[r²SCAN] clean (-111) surface of monoclinic HfO2, recoil ejection of O from the surface, primary knock-on atom O in the topmost position, 2 O–Hf bonds to the slab, directed along the normal toward vacuum, 1.31 nm² cell, 0 K (remark: not checked against measurements): neutral O removal energy at frozen geometry = 9.85 eV
[RPBE on r2SCAN geometries] dimerized Si0.5Ge0.5(100) (2×1) precovered with one H per dimer atom and loaded with an additional 1.6 HF per nm², recoil ejection of SiF2 from the surface, kick along the outward normal to the group SiF2 as a whole, which has 1 Si-Si and 1 Si-Ge bonds to the surface and whose Si lies 1.45 Å below the highest atom, 1.22 nm² cell at 0 K (remark: not checked against measurements): unrelaxed binding energy of SiF2 (cost of removal as a neutral unit, all atoms fixed) = 2.60 eV
[HSE06 on r2SCAN geometries] initially bare Si(100), with buckled dimers (p(2×2)), then modified (added Cl: 6.8 per nm²), recoil ejection of Cl from the surface, kick along the outward normal to the Cl atom, which has 1 Cl-Si bond to the surface and is outermost, 1.18 nm² cell at 0 K (remark: the same calculation in r2SCAN missed its lab check on differences between elements' cohesive energies): neutral Cl removal energy at frozen geometry = 4.06 eV
[HSE06 on r2SCAN geometries] β-Si3N4(0001) with 6.0 F and 6.0 NH per nm², recoil ejection of N from the surface, N bonded to 3 Si atoms of the slab and 1.13 Å lower than the highest atom, initial velocity along the outward normal, 1.50 nm² supercell, T = 0 K (remark: not checked against measurements): neutral N removal energy at frozen geometry = 11.72 eV
[RPBE on r2SCAN geometries] (110) surface of tungsten, initially bare, with 10.6 chlorine atoms added per square nanometer, recoil ejection of Cl from the surface, outermost Cl coordinated to 1 W of the surface, kicked straight out along the normal, lateral cell area 0.85 nm², 0 K (remark: the same calculation in r2SCAN missed its lab check on differences between elements' cohesive energies): neutral Cl removal energy at frozen geometry = 3.09 eV
[RPBE on r2SCAN geometries] (100) face of MgO with no adsorbed species, recoil ejection of O from the surface, kick 25° from the outward normal at a random open azimuth to the O atom, which has 5 O-Mg bonds to the surface and is outermost, 1.41 nm² cell at 0 K (remark: not checked against measurements): neutral O removal energy at frozen geometry = 8.68 eV
[r²SCAN] clean Al(111), recoil ejection of Al from the surface, kick 50° from the outward normal at a random open azimuth to the Al atom, which has 9 Al-Al bonds to the surface and is outermost, 0.83 nm² cell at 0 K (remark: this method missed its lab check on differences between elements' cohesive energies): neutral Al removal energy at frozen geometry = 4.20 eV
[RPBE on r2SCAN geometries] initially bare Cu(111), then modified (added H: 6.1 per nm²), recoil ejection of H from the surface, kick along the outward normal to the H atom, which has 3 H-Cu bonds to the surface and is outermost, 0.66 nm² cell at 0 K (remark: the same calculation in r2SCAN missed its lab check on differences between elements' cohesive energies): neutral H removal energy at frozen geometry = 2.40 eV
[PBEsol on r2SCAN geometries] α-quartz SiO2(0001) with 9.7 geminal silanols per nm², recoil ejection of OH from the surface, 1.44 nm² cell, 0 K, initial velocity along the outward normal given to the whole OH unit, which is anchored by 1 O-Si bond and whose O sits 0.01 Å below the top atom (remark: not checked against measurements): unrelaxed binding energy of OH (cost of removal as a neutral unit, all atoms fixed) = 6.70 eV
[PBEsol on r2SCAN geometries] (0001) surface of ruthenium, initially bare, with 4.0 hydrogen atoms added per square nanometer, recoil ejection of H from the surface, primary knock-on atom H in the topmost position, 3 H–Ru bonds to the slab, directed along the normal toward vacuum, 0.76 nm² cell, 0 K (remark: the same calculation in r2SCAN missed its lab check on differences between elements' cohesive energies): neutral H removal energy at frozen geometry = 3.16 eV
[PBEsol on r2SCAN geometries] bare amorphous InGaZnO4, recoil ejection of O from the surface, kick along the outward normal to the O atom, which has 1 O-In and 1 O-Ga bonds to the surface and is outermost, 1.16 nm² cell at 0 K (remark: not checked against measurements; a learned potential made the glass): neutral O removal energy at frozen geometry = 5.91 eV
[PBEsol on r2SCAN geometries] bare anatase TiO2(101), recoil ejection of O from the surface, O bonded to 3 Ti atoms of the slab and 0.64 Å lower than the highest atom, initial velocity along the outward normal, 1.16 nm² supercell, T = 0 K (remark: not checked against measurements): neutral O removal energy at frozen geometry = 9.16 eV
[r²SCAN] fluorinated α-Al2O3(0001), with 5.1 terminal F and 5.1 bridging F per nm², recoil ejection of F from the surface, outermost F coordinated to 1 Al of the surface, kicked straight out along the normal, lateral cell area 1.37 nm², 0 K (remark: not checked against measurements): neutral F removal energy at frozen geometry = 6.98 eV
[r²SCAN] initially bare TiN(100), then modified (N replaced by 3 Cl: 1.4 per nm²), recoil ejection of Cl from the surface, Cl bonded to 4 Ti atoms of the slab and 0.95 Å lower than the highest atom, initial velocity along the outward normal, 0.71 nm² supercell, T = 0 K (remark: not checked against measurements): neutral Cl removal energy at frozen geometry = 4.58 eV
[HSE06 on r2SCAN geometries] bare Ge(100), with buckled dimers (p(2×2)), recoil ejection of Ge from the surface, kick along the outward normal to the Ge atom, which has 3 Ge-Ge bonds to the surface and is outermost, 1.28 nm² cell at 0 K (remark: the same calculation in r2SCAN missed its lab check on differences between elements' cohesive energies): neutral Ge removal energy at frozen geometry = 5.24 eV